NiTiCl6 in R3, +3% biaxial strain in the (0001) plane by rev-vdW-DF2 -> out-of-plane strain normal to (0001) -1.127 %
MnFeBr6 in R3, +1.2% biaxial strain in the (0001) plane by rev-vdW-DF2 -> out-of-plane strain normal to (0001) -0.567 %
InGaPAs in R3m, +1% (0001) biaxial strain by DFT-PBE -> out-of-plane strain normal to (0001) -0.476 %
La4Zr3O12 in R-3, -0.5% (0001) biaxial strain by DFT-PBEsol -> out-of-plane strain normal to (0001) 0.520 %
NbWS4 in P-6m2, +1% (0001) biaxial strain by PBE+D3(BJ) -> out-of-plane strain normal to (0001) -0.200 %
In2Ga2SSe3 in R3m, +1.6% (0001) biaxial strain by PBE+D3(BJ) -> out-of-plane strain normal to (0001) -1.199 %
AlB2As3 in P3m1, +1.6% biaxial strain in the (0001) plane by rVV10 -> out-of-plane strain normal to (0001) -0.503 %
Hf2Ru2AsP in P-6, -2% (0001) biaxial strain by DFT (LDA) -> out-of-plane strain normal to (0001) 2.062 %
YAlO3 in R-3c, +1.5% (0001) biaxial strain by DFT-PBEsol -> out-of-plane strain normal to (0001) -0.741 %
3R-WS2 in R3m, -2.4% biaxial strain in the (0001) plane by PBE+D3(BJ) -> out-of-plane strain normal to (0001) 1.220 %
CrSi2 in P6422, -0.75% biaxial strain in the (0001) plane by DFT-PBE -> out-of-plane strain normal to (0001) 0.399 %
ordered RuGe0.75Si0.25 in R3, +1% (0001) biaxial strain by DFT (r2SCAN) -> out-of-plane strain normal to (0001) -0.542 %
Mg2GeO4 in P-3m1, -0.5% (0001) biaxial strain by DFT-PBE -> out-of-plane strain normal to (0001) 0.178 %
VN in P63/mmc, -0.5% biaxial strain in the (0001) plane by DFT-PBEsol -> out-of-plane strain normal to (0001) 0.237 %
1T-TiSe2 in P-3m1, -1.6% biaxial strain in the (0001) plane by PBE+D3(BJ) -> out-of-plane strain normal to (0001) 0.919 %
ordered MoS0.5Se1.5 in P-3m1, +0.8% (0001) biaxial strain by PBE+D3(BJ) -> out-of-plane strain normal to (0001) -0.306 %